First-principles data

Task: estimate the rev-vdW-DF2 result for the reaction CH3CHCHC* → CH2CHCHC* + H* on Ir(111).
Answer: C-H bond length in the transition state (breaking bond) 1.49 angstrom, ν_imag of the transition state (magnitude, slab frozen) 747 cm⁻¹, net Bader charge on the adsorbate in the activated complex -0.35 e and change in forward activation energy on including zero-point energy -0.13 eV

Q: What does r²SCAN+rVV10 give for HfCl4 adsorbed on a full inhibitor layer of acetic acid (bound by AcOH → C2H3O2* + H*; 3.2 per nm²) on bare C54 TiSi2(001) surface (surface cell area 1.57 nm²) (remark: the slab has a lower form)?
A: The d_min(Hf_molecule–O_inhibitor) is 2.09 angstrom, the vertical distance of the precursor's Hf above the undisturbed layer's highest heavy atom is -0.6 angstrom and the Bader charge of the adsorbate is -0.16 e.

Q: What does r²SCAN+rVV10 give for the ligand transfer F* + Hhfac → hfac* + HF, which hands hfac to a top Al atom (originally bonded to 2 O and 2 F) on a-Al2O3 with an areal fluorine density of 7.2×10¹⁴ cm⁻² (1.11 nm² supercell) (remark: one patch of a glass that a learned potential made; the surface is metastable, as it has a lower form)?
A: The equilibrium length of the newly formed O-Al bond in the optimized product structure is 1.82 angstrom.

Task: estimate the ωB97X-D3(BJ) result for the transition state of the gas-phase protolysis Ru(dmpd)2 + HCOOH → Ru(HCOO)(dmpd) + Hdmpd (singlet path; Hdmpd: 2,4-dimethyl-1,3-pentadiene, dmpd: 2,4-dimethylpentadienyl).
Answer: interatomic distance R(Ru-C) of the cleaving bond 2.11 angstrom, Mayer bond index of the breaking Ru···C bond 2.81, interatomic distance R(H-O) of the cleaving bond 1.24 angstrom, Mayer bond index of the breaking H···O bond 0.47, Ru···O separation in the nascent bond 2.13 angstrom and MBO(Ru···O) for the bond being formed 0.46

Q: What does r²SCAN on a learned potential's geometries give for an additional F atom in a-W2N (average over simulation cells) (remark: a learned potential made the glass; too high, as those sites weren't relaxed in DFT)?
A: The median energy of its other sites above the most stable is 3.13 eV.

Task: estimate the r²SCAN+rVV10 result for a free-standing (100) film of 8 cation layers cut from tetragonal (P42/nmc) ZrO2 (indexed on a 3.6 × 3.6 × 5.2 Å cell, with 2 H2O taken up on each face per 37 Å² cell) (remark: not checked against measurements).
Answer: average cation Bader charge in cation layer 1 from the surface (averaged over both surfaces) 2.66 e, average cation Bader charge in cation layer 2 from the surface (averaged over both surfaces) 2.69 e, average cation Bader charge in cation layer 3 from the surface (averaged over both surfaces) 2.68 e and average cation Bader charge in cation layer 4 from the surface (averaged over both surfaces) 2.69 e

Q: What does r²SCAN on r²SCAN+rVV10 geometries give for a surface Si atom (bonded to 3 Si, and to Cl of the adsorbate; 0.4 Å below the adsorbate-free surface's top heavy atom; one of 2 alike) beside reacted TaCl5 (split into Cl4Ta (on Si) and Cl (on Si)) on p(2×2) asymmetric-dimer reconstruction of clean Si(100) (adsorbate coverage of 0.85 per nm²) (remark: other products may be lower)?
A: The Bader effective charge of silicon in the ground state is 0.55 e, the Bader charge of Si with the core hole (hole charge included) is -0.48 e and the range of initial-state Si 2p3/2 core-level shifts among like atoms (max − min) is 0.12 eV.

Q: What does transition-state theory on r²SCAN+rVV10 give for the reaction SiF4(g) → SiF3* + F* (dissociative adsorption; SiF3 goes to the C atom and F to the Si atom) at two bonded surface atoms (bare Si and bare C) on otherwise hydrogen-covered 4H-SiC(11-20) (1.07 nm² supercell) (remark: this method missed its lab check on barriers)?
A: The log rate (base 10, s⁻¹ per free site) with the gas at 1 Torr as the initial state, at 1100 °C is 2.6, the log rate (base 10, s⁻¹ per free site) with the gas at 1 Torr as the initial state, at 1350 °C is 2.6 and the log rate (base 10, s⁻¹ per free site) with the gas at 1 Torr as the initial state, at 1600 °C is 2.6.

Q: What does RPBE give for a pseudomorphic Ir overlayer on Pd(100) (remark: the same calculation in r2SCAN+rVV10 missed its lab check on wetting; the program warned about an electronic state; the slab's magnetism may be an artefact)?
A: The ΔE per atom for adding monolayer 1 from unstrained bulk metal (< 0 for wetting) is 0.97 eV, the energy cost per atom of growing monolayer 2 from strain-free bulk metal is -0.18 eV, the energy cost per atom of growing monolayer 3 from strain-free bulk metal is 0.04 eV, the change in surface free energy from the first ML at 0 K, with the metal chemical potential set to the bulk metal is 1.97 J/m2, the binding energy per atom of the first monolayer relative to free atoms (positive = bound) is 5.56 eV and the energy of the substrate-capped first monolayer relative to the uncapped overlayer, per film atom is -0.61 eV.

Q: What does LAK on r²SCAN geometries give for an In atom (neighbours O at 2.09, 2.10, 2.15, 2.29, 2.29 and 2.43 Å; nearest metal Zn at 2.98 Å; 4.87 Å from the defect) at an O vacancy holding one H (charge 0; as H on metal; the missing O was bonded to 2 Ga and 1 Zn; nearest metals Ga at 1.8 Å, Ga at 2.0 Å, Zn at 2.3 Å, In at 3.4 Å and In at 3.9 Å) in amorphous InGaZnO4 with a low mass density of 5.24 g cm⁻³ (remark: not checked against measurements; a learned potential made the glass; it may ionize in a larger cell; the isotropic part lacks core polarization; this form is never the stable one in HSE06)?
A: The isotropic hyperfine constant A_iso of ¹¹⁵In is 92.0 MHz, the smallest-magnitude eigenvalue of the In-115 hyperfine matrix is 89.0 MHz, the ¹¹⁵In hyperfine coupling tensor principal component (intermediate in magnitude) is 89.0 MHz and the ¹¹⁵In hyperfine coupling tensor principal component (largest in magnitude) is 96.0 MHz.

Q: What does DFT-r2SCAN give for an In atom (bonded to 5 O; 3.81 Å from the defect) at an O vacancy (charge 0; the missing O was bonded to 1 In, 1 Ga and 1 Zn; nearest metals Ga at 1.4 Å, In at 1.8 Å, Zn at 2.4 Å, Zn at 3.2 Å and Zn at 3.3 Å) in a-In–Ga–Zn–O with cation ratio In:Ga:Zn = 1:1:2 (remark: such values missed their lab check, which had only other elements; a learned potential made the glass)?
A: The C_Q(¹¹⁵In) is 210 MHz and the EFG asymmetry parameter η is 0.52.

Task: estimate the DFT-HSE06 result for an O vacancy with added H near the interface of orthorhombic Hf0.5Zr0.5O2(100) on amorphous SiO2 (at a depth of 0.7 Å in orthorhombic Hf0.5Zr0.5O2, measured from interface 1) (remark: one site in one model; this method missed its lab check).
Answer: ε(+1/0) above the valence band of orthorhombic-phase Hf0.5Zr0.5O2 5.24 eV

Q: What does r²SCAN molecular dynamics give for the recoil ejection of N from the surface of clean HfN(100) (T = 0 K, cell area A = 0.82 nm², E_recoil = 9.171 eV, outward and ⊥ surface, outermost N bound to 5 substrate Hf atoms, single trajectory)?
A: The kinetic energy of N along the surface normal at t = 4.86 fs is 8.43 eV, the kinetic energy of N along the surface normal at t = 10.07 fs is 6.80 eV, the kinetic energy of N along the surface normal at t = 14.99 fs is 5.04 eV, the kinetic energy of N along the surface normal at t = 22.26 fs is 2.75 eV, the kinetic energy of N along the surface normal at t = 32.68 fs is 1.23 eV and the kinetic energy of N along the surface normal at t = 45.15 fs is 0.66 eV.

Q: What does r²SCAN+rVV10 give for Ca-doped, O-deficient tetragonal HfO2 (P42/nmc) with Ca on 3.12% of cation sites and compensating vacancies on 1.56% of O sites (+2% biaxial strain relative to the polar phase's (111) plane, lowest-energy orientation for this phase, one Hf31CaO63 SQS cell) (remark: the tetragonal cell is distorted, and is tetragonal only on average)?
A: The effective coordination number (ECN) of Ca is 6.4, the mean bond length at Ca sites is 2.334 angstrom, the effective coordination number (ECN) of Hf is 6.5, the mean bond length at Hf sites is 2.129 angstrom, the effective coordination number (ECN) of O is 3.3 and the mean bond length at O sites is 2.133 angstrom.

Task: estimate the DFT-HSE06 result for a V_O + NH complex near the a-HfO2/a-In2O3 interface (z = 0.6 Å into amorphous In2O3, with z = 0 at interface 1) (remark: one site in one model; one charge is only metastable; the glass itself may hold the carrier; includes a wider rearrangement of the stack; this method missed its lab check).
Answer: (+2/+1) charge transition level above the VBM of amorphous In2O3 2.58 eV

Task: estimate the DD-r²SCAN + one-dimensional multiphonon theory with HSE06 coupling result for Ir_Ga in wurtzite gallium(III) nitride (P63mc, hexagonal) (total magnetic moment 2 μB for q = 0 and 3 μB for q = -1) (remark: such values missed their lab check badly, and real capture can be far faster).
Answer: direct multiphonon electron capture cross-section at room temperature, charge state 0 1.7e-15 cm²

Task: estimate the rev-vdW-DF2 result for the reaction CH3CHC(O)CHC* + O* → CH3CC(O)CHC* + OH* on the Ru(0001) surface (remark: not checked against measurements).
Answer: surface reaction energy ΔE, each adsorbate in its own cell 0.93 eV

Q: What does transition-state theory on RPBE//r²SCAN+rVV10 give for the reaction Ge2H6(g) → GeH3* + GeH3* (dissociative adsorption) at the two atoms of one dimer (bare Ge and bare Ge) on 2×1-reconstructed Ge(001), otherwise Cl-terminated (2.56 nm² supercell) (remark: r2SCAN+rVV10 missed its lab check on barriers; a lower path may exist)?
A: The log rate (base 10, s⁻¹ per free site) with the gas at 1 Torr as the initial state, at 300 °C is -7.8, the log rate (base 10, s⁻¹ per free site) with the gas at 1 Torr as the initial state, at 400 °C is -6.4 and the log rate (base 10, s⁻¹ per free site) with the gas at 1 Torr as the initial state, at 500 °C is -5.3.

Task: estimate the r²SCAN+rVV10//rev-vdW-DF2 result for the reaction CuCl* + SiH3* → Cu* + SiH3Cl* on Cu(111) (remark: the same calculation in rev-vdW-DF2 missed its lab check; the saddle is only one stage's, and another may be higher; DFT didn't follow the whole path).
Answer: activation energy relative to the separately adsorbed reactants 0.67 eV

Q: What does scalar-relativistic MP2 give for the S + Cd system (two neutral atoms in free space) (lowest-energy state found, with respect to the isolated atoms) (remark: not checked against measurements)?
A: The E_int at R = 2 Å is -0.617 eV and the E_int at R = 2.2 Å is -1.089 eV.

Task: estimate the scalar-relativistic PBE0 result for the Ag + Pb system (two neutral atoms in free space) (lowest-energy state found, with respect to the isolated atoms) (remark: not checked against measurements).
Answer: E_int at R = 0.9 Å 514.1 eV, E_int at R = 1 Å 327.4 eV and E_int at R = 1.1 Å 213.2 eV

Q: What does harmonic transition-state theory on r²SCAN+rVV10//rev-vdW-DF2 give for dissociation of adsorbed P2 into 2 P adatoms on the Si-terminated NbSi2(10-12) surface (remark: the same calculation in rev-vdW-DF2 missed its lab check on barriers)?
A: The log10 of the reverse rate coefficient in s⁻¹ per surface site at 300 °C, for unit coverages of the reacting species is 4.0.

Task: estimate the LDA on r²SCAN+rVV10 geometries result for co-substituted Si_Al–C_N pair at the 180° (21-30) DW in wurtzite-phase AlN (kinked IDB*, kink spacing 2½ cells, migrating by kink motion, charge state 0, defect at fractional coordinates (0.333, 0.667, 0) and (0.333, 0.667, -0.5) of the nonpolar parent cell, one defect per 82 Å² of wall) (remark: not checked against measurements).
Answer: defect–wall interaction energy, with attraction counted as positive 0.103 eV and absolute energy difference between the two domains 0.718 eV

Task: estimate the DFT-r2SCAN result for interfacial P in the Cu(111)/Si3N4(0001) coincidence interface (beta polymorph of Si3N4) (A = 0.50 nm² per solute, coincidence lattice of 9:1 surface meshes, azimuthal rotation 0°, Si3N4 strained by -0.3% and -0.3%) (remark: not checked against measurements; an idealized interface, with no sites tried inside the Si3N4).
Answer: minimum segregation energy over all sites, relative to a substitutional site in bulk Cu (negative if bound) -0.52 eV